## rhombohedral Al2GaInO6 (R3, no. 146)
LAK results
remark: doubtful: it includes the strain energy of another functional's geometry
energy of mixing from GaAlO3 and InAlO3 in the R3c structure: 17.77 meV/atom